Calculated properties

formula, space group, case, method, result
Cu₃AlNi₂, P3m1, in the Ru₃AlNi₂ lattice, PET-OMat-S (machine-learned potential), wavenumber of the lowest-lying optical phonon at the Brillouin zone centre (negative if imaginary) 63.16 cm⁻¹
OsSi₄As₄, P1, -, r2SCAN meta-GGA, wavenumber of the lowest-lying optical phonon at the Brillouin zone centre (negative if imaginary) 142.6 cm⁻¹; ⟨ε∞⟩ 14.27; orientationally averaged refractive index in the long-wavelength limit 3.777